Computed values

formula & symmetry & functional & calculated direct band gap [eV] \\
\hline
Pb4SnS2Se3 & R-3m & HSE06 & 0.552 \\